RbTlSbF5 [Cmcm]; r²SCAN; ΔH_f: -2.53 eV per atom
RbCuCl3 [C2/c]; r²SCAN; ΔH_f: -1.38 eV per atom